Computed values

At the PBEsol ΔSCF on r2SCAN+rVV10 geometries level, a Cl atom (bonded to B; one of 2 alike) of intact adsorbed BCl3 on β-Si₃N₄(0001) slab terminated by 6.0 OH and 6.0 NH per square nanometer of surface (0.67 nm⁻² coverage) (remark: not checked against measurements; the surface is metastable, as it has a lower form; a bond of the surface opens) shows an E_B(Cl 2p3/2) − E_B(Cl 2p3/2, Cl bonded to B in BCl₃ gas) of -2.69 eV.